At the r²SCAN level, a normally bonded Si-Si pair near the interface between SiO$_{2}$ and the (001) face of Si$_{0.75}$Ge$_{0.25}$ constrained to the Si in-plane lattice parameter (1.6 Å into the Si0.75Ge0.25 from interface 1, total charge 0, reaction: among the atoms of Si-Si + H2O, a step that breaks Si-Si and O-H and forms Si-O, Si-H and Si-O) (remark: one path at one site in one model; a more direct path may be much lower; not checked against measurements) shows an activation energy of the forward reaction of 2.31 eV and an E$_{TS}$ − E$_{FS}$ of 2.04 eV.
According to HSE06, a dangling bond on an N atom bonded to two Ga atoms and one Al atom close to the Al$_{0.25}$Ga$_{0.75}$N(0001)/Al$_{2}$O$_{3}$ interface (1.1 Å into the Al0.25Ga0.75N from interface 2, the N face, (000-1), of Al0.25Ga0.75N against Al2O3, total charge 0, reaction: N• + H2 → N-H + H) (remark: one path at one site in one model; the start was held apart, and is no minimum; a doubtful saddle; no saddle lies above both ends; not checked against measurements) has an activation energy of the forward reaction of 0.00 eV.
According to HSE06, a first-layer C_Si antisite with one dangling bond and three C nearest neighbors close to the SiO$_{2}$ interface on the polar surfaces of 4H-SiC (model 4) (0.9 Å into the 4H-SiC from interface 1, the Si face, (0001), of 4H-SiC against SiO2, total charge 0, reaction: C-H + H′2 → C-H′ + HH′) (remark: one path at one site in one model; this method missed its lab check) has an activation energy of the forward reaction of 4.30 eV, an E$_{TS}$ − E$_{FS}$ of 4.30 eV and a total-energy change from initial to final state of 0.00 eV.
According to r²SCAN, a regular O atom near the interface of amorphous SiO2 on amorphous InGaZnO4 (6.3 Å into the amorphous InGaZnO4 from interface 2, total charge +1, reaction: O-H → H on another O, sought towards the channel's middle) (remark: one path at one site in one model; not checked against measurements) has an activation energy of the forward reaction of 0.12 eV.
At the HISS level, normal Al-O bond near the interface of a-Al$_{2}$O$_{3}$ on a-InGaZn$_{4}$O$_{7}$ (2.9 Å into the amorphous Al2O3 from interface 1, total charge 0, reaction: Al-O + H2 → Al-H + H-O) (remark: one path at one site in one model; the reactants have a lower arrangement; not checked against measurements) shows an activation energy of the forward reaction of 0.08 eV and a total-energy change from initial to final state of -0.11 eV.
According to LC-ωPBE, an As dangling bond (backed by one Al, one Ga and one In) near the interface of Al2O3 on As-terminated In0.5Ga0.5As(001) (1.1 Å into the In0.5Ga0.5As from interface 1, the upper As-terminated (001) face of In0.5Ga0.5As against Al2O3, total charge 0, reaction: among the atoms of As• + H2O, a step that breaks O-H and forms As-H) (remark: one path at one site in one model; a more direct path may be much lower; may include a change elsewhere in the stack; not checked against measurements) has an activation energy of the forward reaction of 0.39 eV.
At the HISS level, a near-interface dangling-bond defect on a Si atom bonded to two other Si atoms and one O, in La-doped HfO$_{2}$/SiO$_{2}$ on (001) silicon (0.4 Å into the Si from interface 4, the lower (001) face of Si against SiO2, total charge 0, reaction: Si• + H2 → Si-H + H) (remark: one path at one site in one model; the released atom ends up bonded, not free; the same calculation in HSE06 missed its lab check) shows an activation energy of the forward reaction of 1.04 eV, an E$_{TS}$ − E$_{FS}$ of 1.73 eV and a total-energy change from initial to final state of -0.69 eV.
According to HISS, an O vacancy near the interface of SiO2 on Si0.5Ge0.5(001) strained to Si (0.9 Å into the Si0.5Ge0.5 from interface 1, total charge +1, reaction: Si-H-Si → Si-Si + H on a nearby anion) (remark: one path at one site in one model; not checked against measurements) has an activation energy of the forward reaction of 2.01 eV, an E$_{TS}$ − E$_{FS}$ of 1.14 eV and a total-energy change from initial to final state of 0.87 eV.
According to r²SCAN, an N vacancy near the interface of Si3N4 on Si(001) (2.1 Å into the amorphous Si3N4 from interface 1, total charge +2, reaction: H in the N vacancy → the vacancy + H on a nearby anion) (remark: one path at one site in one model; not checked against measurements) has an activation energy of the forward reaction of 1.65 eV.
At the HSE06 level, an O vacancy near the interface of SiO2 on Si(001) (model 2) (1.4 Å into the amorphous SiO2 from interface 1, total charge 0, reaction: Si-Si + H2O → Si-OH + H-Si) (remark: one path at one site in one model; the reactants have a lower arrangement; not checked against measurements) shows an activation energy of the forward reaction of 1.24 eV and a total-energy change from initial to final state of -1.00 eV.
At the r²SCAN level, a near-interface N dangling bond back-bonded to two Si and one Al for Si$_{3}$N$_{4}$ on polar Al$_{0.25}$Ga$_{0.75}$N faces (1.2 Å into the amorphous Si3N4 from interface 1, the metal face, (0001), of Al0.25Ga0.75N against Si3N4, total charge +1, reaction: N-H + H on an anion → bare N + H2) (remark: one path at one site in one model; an end point may not be fully relaxed; more than one step, with one saddle converged; a lower spin state wasn't relaxed; no saddle lies above both ends; not checked against measurements) shows an activation energy of the forward reaction of 4.17 eV.
According to HSE06, intact Ge–Ge bond close to the GeO$_{2}$/Ge(001) interface (1.1 Å into the Ge from interface 1, total charge 0, reaction: among the atoms of Ge-Ge + NH3, a step that breaks Ge-Ge, Ge-Ge, Ge-N and N-H and forms Ge-H, Ge-N and Ge-H) (remark: one path at one site in one model; a more direct path may be much lower; not checked against measurements) has an activation energy of the forward reaction of 3.23 eV and an E$_{TS}$ − E$_{FS}$ of 0.51 eV.
At the HISS level, normal Ga-O bond near the interface of a-Al$_{2}$O$_{3}$ on a-InGa$_{3}$Zn$_{2}$O$_{8}$ (1.3 Å into the amorphous Al2O3 from interface 1, total charge 0, reaction: among the atoms of Ga-O + H2, a step that breaks H-H and forms O-H and Al-H) (remark: one path at one site in one model; a more direct path may be much lower; a higher saddle may be missing; not checked against measurements) shows an activation energy of the forward reaction of 1.47 eV and an E$_{TS}$ − E$_{FS}$ of 0.49 eV.
At the r²SCAN level, DB_As (back bonds to two Ga) near the interface between Al$_{2}$O$_{3}$ and (001)-oriented GaAs with As termination (0.7 Å into the GaAs from interface 1, the upper As-terminated (001) face of GaAs against Al2O3, total charge 0, reaction: As• + H2 → As-H + H) (remark: one path at one site in one model; a route with other bond changes is lower; the released atom ends up bonded, not free; not checked against measurements) shows an activation energy of the forward reaction of 0.45 eV.
According to HSE06+D3(BJ), near-interface V_O, amorphous Al$_{2}$O$_{3}$ on 1L MoS$_{2}$ (1.5 Å into the amorphous Al2O3 from interface 1, total charge +1, reaction: H in the O vacancy → the vacancy + H on a nearby anion) (remark: one path at one site in one model; may include a change elsewhere in the stack; not checked against measurements) has an activation energy of the forward reaction of 2.71 eV, an E$_{TS}$ − E$_{FS}$ of 1.43 eV and a total-energy change from initial to final state of 1.27 eV.